Q: What does r2SCAN give for TaPd2 in Immm (-0.75% biaxial strain in the (100) plane)?
A: The longest distance from Ta to its first shell of neighbours is 2.902 Å and the strain normal to the (100) plane is 0.930 %.